Calculated properties

According to HISS, H interstitial near the nitrided SiO2/4H-SiC interface on the polar faces (in amorphous SiO2, 3.5 Å from interface 1 (nitrided SiO2 on Si-face 4H-SiC(0001)), bonded to 1 O for q = +1 and 1 Si for q = -1) (remark: one site in one model; its depth differs with its charge; the same calculation in HSE06 missed its lab check) has an effective correlation energy U (charge 0) of -1.18 eV.

At the HISS level, an interstitial O2 molecule in amorphous In-Ga-Zn oxide (In:Ga:Zn = 3:1:2) (at a site beside a void where it rests at charge 0 as a triplet O2 molecule, with O bonded to In at 2.59 Å, and O bonded to no metal) (remark: a learned potential made the glass; not checked against measurements, and a related check on crystals missed; one site in one model) shows an effective correlation energy U of 0.48 eV.

At the HSE06 hybrid DFT level, one N atom replacing one O atom in amorphous In-Ga-Zn oxide (In:Ga:Zn atomic ratio 1:2:1) (at an O position whose bonds measured 1.82 and 1.90 Å to Ga and 2.20 Å to In before the defect was introduced) (remark: a learned potential made the glass; not checked against measurements, and a related check on crystals missed; a single hole may be bound too weakly; one site in one model) shows an effective correlation energy U of -0.10 eV.

At the HSE06 hybrid DFT level, a Si monovacancy near the interface between SiO2 and Si(110) (8.6 Å into the Si from interface 1, at a site bonded to 4 Si) (remark: one site in one model; this method missed its lab check) shows an effective correlation energy U (charge +1) of 0.22 eV, an effective correlation energy U (charge 0) of 0.68 eV and an effective correlation energy U (charge -1) of 0.15 eV.

At the HISS level, interstitial oxygen in amorphous indium zinc oxide (In:Zn = 1:1) (at a site where it rests at charge 0 as a peroxide ion, with O bonded to Zn at 1.94 Å, In at 2.22 Å, Zn at 2.38 Å, and O bonded to Zn at 1.95 Å, In at 2.28 Å, Zn at 2.47 Å) (remark: a learned potential made the glass; not checked against measurements, and a related check on crystals missed; a single hole may be bound too weakly; one site in one model) shows an effective correlation energy U of -1.17 eV.

At the HISS level, an oxygen vacancy (V_O) in the vicinity of the β-Ga2O3(-201)/amorphous Al2O3 interface (layer: amorphous Al2O3, distance from interface 2: 1.9 Å, bonded atoms: 3 Al) (remark: one site in one model; a lower structure may be missing; the same calculation in HSE06 missed its lab check) shows an effective correlation energy U (charge +1) of -1.18 eV.

At the HSE06 hybrid DFT level, a Si_3≡Si• defect near the interface of the La-doped HfO2/SiO2/Si(001) stack (top interface SiO2/Si(001), no. 1, 0.7 Å on the Si side) (remark: one site in one model; this method failed its lab check) shows an effective correlation energy U (charge 0) of 0.86 eV.

At the HSE06 hybrid DFT level, oxygen interstitial (O_i) in a-In-Ga-Zn-O with In:Ga:Zn = 1:1:2 (site whose relaxed q = 0 state is a peroxy group, bonds in Å: first O to Ga 1.93 and In 2.19, second O to In 2.07 and Zn 2.20) (remark: a learned potential made the glass; not checked against measurements, and a related check on crystals missed; a single hole may be bound too weakly; one site in one model) shows an effective correlation energy U of -0.49 eV.

According to HISS, interstitial O in amorphous Ga-Zn oxide (Ga:Zn = 1:2) (at a site where it rests at charge 0 as a peroxide ion, with O bonded to Ga at 1.89 Å, Zn at 2.03 Å, and O bonded to Zn at 2.05 Å, Zn at 2.23 Å, Zn at 2.24 Å) (remark: a learned potential made the glass; not checked against measurements, and a related check on crystals missed; a single hole may be bound too weakly; one site in one model) has an effective correlation energy U of -0.32 eV.

According to HSE06 hybrid DFT, amorphous InGaZnO4 (quenching rate = 270 K/ps) with one O atom replaced by N (O site, first shell in the undefected cell: 2 Ga at 1.83, 1.99 Å + 2 In at 2.21, 2.45 Å) (remark: a learned potential made the glass; not checked against measurements, and a related check on crystals missed; a single hole may be bound too weakly; one site in one model; may include the glass's own relaxation) has an effective correlation energy U of -0.14 eV.

According to DD-PBE0, substitutional N on the O site in amorphous Ga-Zn-O (Ga:Zn = 5:1) (at the oxygen site whose three bonds to gallium measured 1.86, 1.89 and 1.98 Å before defect formation) (remark: a learned potential made the glass; not checked against measurements, and a related check on crystals missed; a single hole may be bound too weakly; one site in one model; may include the glass's own relaxation) has an effective correlation energy U of 0.45 eV.

According to DD-PBE0, an interstitial O2 molecule in a-InGaZnO of composition In:Ga:Zn = 3:1:1 (averaged over sites bordering voids) (remark: a learned potential made the glass; not checked against measurements, and a related check on crystals missed) has an effective correlation energy U of 0.25 eV.

According to HISS, an interstitial O2 molecule in amorphous In-Ga-Zn oxide (In:Ga:Zn = 1:3:2) (at a site beside a void where it rests at charge 0 as a triplet O2 molecule, with O bonded to no metal, and O bonded to no metal) (remark: a learned potential made the glass; not checked against measurements, and a related check on crystals missed; one site in one model) has an effective correlation energy U of -0.05 eV.

According to HSE06 hybrid DFT, N on O's site in amorphous Ga-Zn oxide (Ga:Zn = 1:1) (at an O site originally bonded to Ga at 1.79 Å, Zn at 1.90 Å, Zn at 1.95 Å) (remark: a learned potential made the glass; not checked against measurements, and a related check on crystals missed; a single hole may be bound too weakly; one site in one model; includes a lasting rearrangement of the glass) has an effective correlation energy U of 0.32 eV.

At the r2SCAN meta-GGA level, one N atom replacing one O atom in amorphous In-Ga-Zn oxide (In:Ga:Zn atomic ratio 5:1:3) (O site with d(O–Zn) = 2.06 Å and d(O–In) = 2.09, 2.12, 2.46 Å in the defect-free cell) (remark: a learned potential made the glass; not checked against measurements, and a related check on crystals missed; a single hole may be bound too weakly; one site in one model) shows an effective correlation energy U of 0.53 eV.

According to r2SCAN meta-GGA, substitutional N on the O site in amorphous In-Ga-O (In:Ga = 2:1) (O site, first shell in the undefected cell: 2 Ga at 1.87, 1.89 Å + 2 In at 2.41, 2.47 Å) (remark: a learned potential made the glass; not checked against measurements, and a related check on crystals missed; a single hole may be bound too weakly; one site in one model; a lower form of another sort isn't counted) has an effective correlation energy U of 0.06 eV.

At the r2SCAN meta-GGA level, a defect of charge +2 consisting of holes self-trapped as a peroxide in an amorphous oxide of indium, gallium and zinc in the atomic ratio 1:3:6 (in a few-Å radius around an O site at the VB edge, original nearest neighbors Zn 1.87 Å, Zn 1.91 Å, Zn 1.92 Å) (remark: a learned potential made the glass; not checked against measurements, and a related check on crystals missed; a single hole may be bound too weakly; one site in one model; the holes would rather be in the valence band) shows an effective correlation energy U of 0.89 eV.

At the HISS level, interstitial oxygen in amorphous indium zinc oxide (In:Zn = 1:3) (at a site where it rests at charge 0 as a peroxide ion, with O bonded to Zn at 2.08 Å, In at 2.27 Å, and O bonded to Zn at 2.02 Å, Zn at 2.02 Å, Zn at 2.05 Å) (remark: a learned potential made the glass; not checked against measurements, and a related check on crystals missed; a single hole may be bound too weakly; one site in one model; includes a lasting rearrangement of the glass) shows an effective correlation energy U of -1.44 eV.

At the r2SCAN meta-GGA level, one N atom replacing one O atom in amorphous In-Ga-Zn oxide (In:Ga:Zn atomic ratio 1:1:4) (O site, first shell in the undefected cell: 2 Zn at 1.97, 1.97 Å + 2 In at 2.08, 2.48 Å) (remark: a learned potential made the glass; not checked against measurements, and a related check on crystals missed; a single hole may be bound too weakly; one site in one model) shows an effective correlation energy U of -0.14 eV.

At the HISS level, near-interface oxygen vacancy in a-Al2O3/a-InGa3Zn2O8 (d = 5.0 Å from interface 2 into a-InGa3Zn2O8, first shell 2 Ga / 2 Zn) (remark: one site in one model; not converged with the cell's size; a lower structure may be missing; the same calculation in HSE06 missed its lab check) shows an effective correlation energy U (charge +1) of -1.42 eV.

At the HSE06 (relaxed in HSE06) level, interstitial oxygen in amorphous indium gallium oxide (In:Ga = 3:1) (at a site where it rests at charge 0 as a peroxide ion, with O bonded to Ga at 2.03 Å, Ga at 2.03 Å, In at 2.22 Å, and O bonded to In at 2.25 Å, In at 2.29 Å) (remark: a learned potential made the glass; not checked against measurements, and a related check on crystals missed; one site in one model) shows an effective correlation energy U of -1.15 eV.

According to r2SCAN meta-GGA, oxygen interstitial (O_i) in a-In-Ga-Zn-O with In:Ga:Zn = 5:1:6 (at a site where it rests at charge 0 as a peroxide ion, with O bonded to Zn at 2.00 Å, In at 2.18 Å, and O bonded to Zn at 2.05 Å, In at 2.20 Å, In at 2.34 Å) (remark: a learned potential made the glass; not checked against measurements, and a related check on crystals missed; a single hole may be bound too weakly; one site in one model; includes a lasting rearrangement of the glass) has an effective correlation energy U of -0.33 eV.

According to HISS, an O vacancy near the interface of amorphous HfO2 on amorphous Al2O3 (0.5 Å into the amorphous HfO2 from interface 2, at a site bonded to 1 Al + 3 Hf) (remark: one site in one model; not converged with the cell's size; a lower structure may be missing; the same calculation in HSE06 missed its lab check) has an effective correlation energy U (charge +1) of -0.93 eV.

According to HISS, the molecular O2 interstitial defect in amorphous InZnO (In/Zn = 1/2) (averaged over sites bordering voids) (remark: a learned potential made the glass; not checked against measurements, and a related check on crystals missed) has an effective correlation energy U of 0.47 eV.

According to HSE06 hybrid DFT, interstitial O in amorphous Ga2O3 (at a site where it rests at charge 0 as a peroxide ion, with O bonded to Ga at 1.95 Å, Ga at 2.01 Å, and O bonded to Ga at 2.02 Å, Ga at 2.13 Å) (remark: a learned potential made the glass; not checked against measurements, and a related check on crystals missed; a single hole may be bound too weakly; one site in one model) has an effective correlation energy U of -1.04 eV.

According to HISS, interstitial H near the SiO2/Al0.25Ga0.75N interfaces on both polar faces (4.8 Å into the Al0.25Ga0.75N from interface 2, the N face, (000-1), of Al0.25Ga0.75N against SiO2, bonded to 1 N at charge +1, bonded to 2 Al + 1 Ga at charge -1) (remark: one site in one model; the same calculation in HSE06 missed its lab check) has an effective correlation energy U (charge 0) of -2.27 eV.

At the DD-PBE0 level, N on O's site in amorphous In-Ga-Zn oxide (In:Ga:Zn = 10:1:1) (at an O site originally bonded to In at 2.09 Å, In at 2.15 Å, In at 2.26 Å, In at 2.42 Å) (remark: a learned potential made the glass; not checked against measurements, and a related check on crystals missed; a single hole may be bound too weakly; one site in one model; includes a lasting rearrangement of the glass) shows an effective correlation energy U of -0.49 eV.

At the HISS level, a threefold-coordinated Si atom with one dangling bond and three N neighbours, near the interface between Si3N4 and the polar faces of GaN (GaN(000-1)/a-Si3N4, N face, interface 2, distance 5.1 Å into a-Si3N4) (remark: one site in one model; the same calculation in HSE06 missed its lab check) shows an effective correlation energy U (charge 0) of 1.56 eV.

At the TASK level, a Ga vacancy near the interface of Al2O3 on GaN(0001) (0.8-Å depth in GaN relative to interface 1, (0001) (Ga-polar) GaN face adjoining Al2O3, bonded to 3 N plus 1 O atoms) (remark: one site in one model; the defect moves or rebonds away from this site; includes a wider rearrangement of the stack; not converged with the cell's size; the same calculation in HSE06 missed its lab check) shows an effective correlation energy U (charge +3) of 1.54 eV and an effective correlation energy U (charge +2) of 0.25 eV.

At the HSE06 hybrid DFT level, near-interface O vacancy in Si2N2O/Si(001) (layer: amorphous Si2N2O, distance from interface 2: 2.3 Å, bonded atoms: 2 Si) (remark: one site in one model; includes a wider rearrangement of the stack; this method missed its lab check) shows an effective correlation energy U (charge +1) of -0.98 eV.

According to HISS, an O vacancy close to the o-Hf0.5Zr0.5O2(100)/a-SiO2 heterointerface (layer: amorphous SiO2, distance from interface 1: 3.0 Å, bonded atoms: 2 Si) (remark: one site in one model; the same calculation in HSE06 missed its lab check) has an effective correlation energy U (charge +1) of -1.00 eV.

At the r2SCAN meta-GGA level, a Si vacancy near the pseudomorphic Si0.5Ge0.5/Si(001) interface (at a depth of 0.7 Å in the Si0.5Ge0.5 from interface 1, with 2 Ge + 2 Si as nearest neighbors) (remark: one site in one model; the same calculation in HSE06 missed its lab check) shows an effective correlation energy U (charge -1) of 0.28 eV.